Simulation summary

Q: What does r2SCAN+U give for TlU<sub>2</sub>O<sub>6</sub> in Imma, No. 74?
A: The distance to the convex hull is 56 meV per atom and the D<sub>calc</sub> is 7.29 g/cm³.

Task: estimate the r2SCAN+rVV10 shifted to the HSE06 gap result for C<sub>13</sub>H<sub>16</sub>O<sub>3</sub> in P2<sub>1</sub>, No. 4.
Answer: direct absorption onset at α = 1 μm⁻¹ 4.88 eV, calculated energy difference ΔE (absorption onset minus band gap) 0.01 eV, direct absorption onset at α = 10 μm⁻¹ 5.82 eV, α at 589 nm (direct transitions only) 0.00 per μm and theoretical maximum power conversion efficiency of a 0.5 μm thick solar cell from direct absorption 0.0 %

Task: estimate the DFT (r2SCAN) result for Ti5MoGa3 in P63/mcm.
Answer: magnetisation μ<sub>0M</sub> 0.089 T and spin polarization at E<sub>F</sub> -32 %

Q: What does DFT (r2SCAN) give for TbPtSi in Pnma, No. 62?
A: The interband part of Im ε(ω) at a photon energy of 0.5 eV is 39, the interband part of Im ε(ω) at a photon energy of 0.75 eV is 25, the interband part of Im ε(ω) at a photon energy of 1 eV is 18, the interband part of Im ε(ω) at a photon energy of 1.25 eV is 18, the interband part of Im ε(ω) at a photon energy of 1.5 eV is 20 and the interband part of Im ε(ω) at a photon energy of 2 eV is 14.